Crystal, Symmetry, Case, Theory, γ_surf [J/m^2]
monoclinic Mg₁₆Ga₈SbP₇N₃₂, Cm, (110) surface, r²SCAN, 1.43
cubic SnSb₄Se₈, F-43m, (311) surface, r2SCAN+rVV10, 0.29
triclinic Bi₁₆HfO₁₉(SO₃)₇, P1, (01-1) surface, r²SCAN, 0.47
hexagonal AuInO₂, P6₃/mmc, (21-30) surface, r²SCAN, 0.98
hexagonal HfSe, P-6m2, (20-21) surface, r2SCAN+rVV10, 1.87
monoclinic YAl₃N₄, Cm, (10-1) surface, r²SCAN, 1.43
W4Co2C, Fd-3m, (311) surface, r²SCAN, 3.35
rhombohedral V₃MoO₆, R3, (11-20) surface, r²SCAN, 1.60